First-principles data

[DFT (r2SCAN)] (10-10)-oriented ScP surface in P6_3/mmc, no. 194: r2SCAN-calculated energy of nondissociative adsorption of NH3 = -1.08 eV
[r2SCAN+rVV10] Nd2TeSe in R3m (remark: 4f moments left out): magnetic moment = 0.00 μ_B/atom
[DFT (r2SCAN)] VTi2ZrC4 in Cmmm, no. 65: average volume per atom = 10.5 Å^3/atom
[DFT (r2SCAN)] CdInAsS in R3m: density = 5.13 g/cm³, energy above the lowest-energy combination of other phases = 20 meV atom⁻¹, cohesive energy = 2.90 eV atom⁻¹
[DFT (r2SCAN)] (011)-oriented Ta11Ca8AsO38 surface in P2, no. 3: γ_surf = 1.04 J m⁻²
[DFT (r2SCAN)] Ta2Ti2C3 in R-3m, no. 166: magnetic moment = 0.00 μ_B/atom
[DFT (r2SCAN)] (10-10)-oriented AlMgY surface in P-62m, no. 189 (remark: on the YMgAl side of (10−10), next to Al and Y): kinetic barrier to dissociation of surface-bound H2 with the r2SCAN meta-GGA = 0.05 eV, r2SCAN TS energy for H2 dissociation relative to the gas-phase molecule and clean surface = -0.28 eV
[DFT (r2SCAN)] Pb7Cu8Ho8Ca in Fmm2, no. 42: average volume per atom = 22.6 Å^3/atom